Calculated properties

compound; space group; system; functional; result
rhombohedral AlGa4P2As3; R3m, rhombohedral; +1% biaxial strain in the (0001) plane, other dimensions held; DFT (LDA); "average nearest-neighbor distance 2.397 Å; minimum distance from Ga to its nearest neighbors 2.354 Å; d_max from Ga to its first coordination shell 2.437 Å"
tetragonal BeLiP; P4/nmm, tetragonal; +1.5% biaxial strain in the (001) plane, other dimensions held; DFT-PBE; "average nearest-neighbor distance 2.359 Å; minimum distance from P to its nearest neighbors 2.244 Å; d_max from P to its first coordination shell 2.244 Å"
AlInGa2Sb4; P-4m2; -1.5% biaxial strain in the (100) plane, other dimensions held; DFT-PBE; "average nearest-neighbor distance 2.694 Å; minimum distance from Al to its nearest neighbors 2.680 Å; d_max from Al to its first coordination shell 2.690 Å"
NaSr2LaTi4O12; P-42m; +1.6% biaxial strain in the (001) plane, other dimensions held; DFT-PBE; "average nearest-neighbor distance 2.111 Å; minimum distance from La to its nearest neighbors 2.562 Å; d_max from La to its first coordination shell 2.934 Å"